Computed values

## alpha-Ga2O3, antimony substituting for gallium (SbGa), charge state q = 0
HSE06 (partly with r2SCAN force constants) + T-matrix results
remark: not checked against measurements
ν_res, lowest resonant scattering frequency of phonons, sharp or broad, from phase shifts: 3.1 THz

## single N-for-O substitution in an amorphous InGaZnO4 model obtained by cooling at 270 K ps⁻¹, avg. over sites
HISS results
remark: a learned potential made the glass; not checked against measurements, and a related check on crystals missed; a single hole may be bound too weakly
effective correlation energy U: 0.11 eV